DFT results

r²SCAN run on interstitial O2 in a-Ga2O3, in charge state 0, as molecular O2 with triplet spin and no metal–oxygen bonds (remark: a learned potential made the glass) finished: bond distance R_O–O = 1.207 Å, highest harmonic frequency from a partial Hessian of the defect atoms only = 1582 cm^-1, mean QTAIM charge of those O atoms = -0.03 e
harmonic transition-state theory on rev-vdW-DF2 run on elementary step H2O* + I* → HI* + OH* on Al/Ir-terminated IrAl(110) (remark: this method missed its lab check on barriers; the saddle is mainly another motion than the bond's breaking) finished: common logarithm of the rate constant of the forward reaction in s⁻¹ per site, at 200 °C and unit coverages = -0.1, common logarithm of the rate constant of the forward reaction in s⁻¹ per site, at 300 °C and unit coverages = 2.0, common logarithm of the rate constant of the forward reaction in s⁻¹ per site, at 400 °C and unit coverages = 3.6, 300 °C reverse rate constant per site at unit coverages, log10(k/s⁻¹) = 11.8
LAK on r2SCAN geometries run on InGaZnO4 (space group R3m) with 4% Ti substitution on the Ga sublattice (4.9×10²⁰ cm⁻³), Ga and Zn ordered into separate layers, periodic impurities in the neutral charge state, lattice vectors from r2SCAN before doping, SOC off (remark: not checked against measurements) finished: electron–dopant scattering potential (rms matrix element × cell volume) for states 0.50 Å⁻¹ apart and 0.80 eV from the band edge = 41 eV Å³
r2SCAN-D4//ωB97X-D3(BJ) run on gaseous RhHCl3I (remark: the singlet is spin-contaminated, so the true gap may be twice this; a species has a lower, rearranged form) finished: E_S − E_T = 3.7 kJ/mol
PBE0-D3(BJ)/SMD//B3LYP-D4 run on Si–N bond-breaking reaction between OH⁻ and a cluster mimicking silicon nitride (Si(OH)3-NHSi(OH)3) under aqueous conditions, 3 additional explicit water molecules, 1 M etchant, associative mechanism (remark: this method missed its lab check; ωB97M-V's Si-N barriers are far below those from measured etch rates) finished: Δ‡G at 25 °C (greatest increase from the reactants or any preceding local minimum) = 51.6 kJ/mol, log10 k (Eyring, per bond, k in s⁻¹, 25 °C, 1 M etchant) = 3.8
r2SCAN+rVV10 run on HBr adsorbed on bare NiSi(010), in the setting Pnma, whose b is the shortest axis, coverage 0.89 per nm², intact (remark: not checked against measurements; the thin slab distorts; the surface is metastable, as it has a lower form; at best metastable, as a reacted form is lower in r2SCAN+rVV10) finished: E_ads (negative for stable adsorption) = -0.43 eV
PBEsol run on Si0.5Ge0.5(100)-(2×1), with one H on each dimer atom, band of the bend of GeH bonded to Ge and two Si (2 modes per cell) at the reacting site after the step Si-H* + Hf(NMe2)4 → Si-Hf(NMe2)3* + HNMe2, 1.2 nm² cell (remark: not checked against measurements; one random arrangement of the alloy; the product may have lower forms; rough, from few k-points) finished: IR band intensity per simulation cell (sum over both field directions parallel to the surface) = 580 km/mol
r2SCAN+rVV10 run on Si(100)-(2×1), with one Cl on each dimer atom, etch step (*O)(*Si)(*SiCl)SiCl + Cl2(g) → (*O)(*Si)SiCl2 + *SiCl2 (Cl2 breaking the Si-Si dimer bond; O inserted in one of its back bonds), 1.18 nm² cell (remark: its k-points omit Γ, so the gap may be too wide) finished: energy of the highest occupied state of the initial slab, referenced to vacuum = -6.27 eV, E_LUMO − E_vac of the slab before reaction = -4.56 eV
optB88-vdW//rev-vdW-DF2 run on MoO2I on Si-terminated Mo5Si3(110) (remark: the same calculation in rev-vdW-DF2 missed its lab check) finished: adsorption energy (negative values indicate binding) = -4.45 eV, formation energy relative to Mo(s), HI(g), H2O(g) and H2(g) = -3.01 eV
transition-state theory on r2SCAN+rVV10 run on otherwise clean Si(001)-(2×1) with one subsurface As atom directly below the reaction site, reaction H* + H* → H2(g) (recombinative desorption) at neighbouring atoms of two dimers in one row (Si-H and Si-H), 2.36 nm² surface cell (remark: this method missed its lab check on barriers; a bare dimer is flat rather than buckled in some state; its electronic state is in doubt; the path was followed in a higher electronic state) finished: log₁₀ of the first-order rate constant for barrier crossing at 400 °C, in s⁻¹ = -3.4, log₁₀ of the first-order rate constant for barrier crossing at 600 °C, in s⁻¹ = 0.6, log₁₀ of the first-order rate constant for barrier crossing at 800 °C, in s⁻¹ = 3.1, log₁₀ of the first-order rate constant for barrier crossing at 1000 °C, in s⁻¹ = 4.8
r2SCAN with HSE06 band edges run on ferroelectric LiO3Ta, interstitial Ar atom, μ_i = μ_i(pure element) for every species (remark: a lower state may be missing; the guest may have taken a host atom's site; not checked against measurements) finished: E_form (E_F at midgap) = 4.83 eV, most stable charge state with the Fermi level at midgap = 0.00 e
r²SCAN run on In-Ga-Zn oxide (amorphous, 3:1:2 metal atomic ratio), O atom (bonded to 2 In and 1 Ga; 3.96 Å from the defect) at an O vacancy holding one H (charge +1; as H on metal; the missing O was bonded to 2 In and 1 Ga; nearest metals Ga at 1.8 Å, In at 2.2 Å, In at 2.4 Å, Ga at 3.4 Å and Zn at 3.5 Å) (remark: such values missed their lab check; a learned potential made the glass; the sign means little, as η is near 1) finished: ¹⁷O quadrupole coupling constant (C_Q) = -5.29 MHz, EFG asymmetry parameter η = 0.96
r2SCAN on PBEsol geometries run on CoSi in P213, randomly placed Co vacancies, concentration 6% on the cobalt sublattice, 3.1 per 100 sites overall finished: density of states at the Fermi level = 0.19 states/(eV atom)
HSE06 ΔSCF on r2SCAN geometries run on In2O3 in the amorphous phase, In atom (with a share of the trapped electrons; neighbours O at 2.10, 2.16, 2.25 and 2.43 Å; nearest metal In at 2.86 Å; 1.75 Å from the defect) at an O vacancy (charge 0; the missing O was bonded to 3 In; nearest metals In at 1.8 Å, In at 1.8 Å, In at 2.5 Å, In at 3.4 Å and In at 3.7 Å) (remark: not checked against measurements; a learned potential made the glass) finished: In 3d core-level binding energy shift relative to the In average in the defect-free film = 0.07 eV
r²SCAN run on In-Ga-Zn oxide (amorphous, 10:1:1 metal atomic ratio), O atom (bonded to 4 In at 2.11 to 2.30 Å), defect-free quenched configuration #4 (remark: such values missed their lab check; a learned potential made the glass) finished: ¹⁷O quadrupole coupling constant (C_Q) = -2.25 MHz, EFG asymmetry parameter η = 0.16
rev-vdW-DF2 run on one potassium atom on an unsupported 1H-TaS2 monolayer with a pair of sulfur vacancies stacked directly above one another in the two faces, TS for passing through the sheet finished: atom–sheet distance, measured from the sheet's mid-plane = 0.02 Å, net Bader charge of K = 0.69 e, Hirshfeld moment on K = 0.00 μB, total spin magnetic moment = 0 μB, minimum K–S separation = 2.85 Å, minimum K–Ta separation = 3.02 Å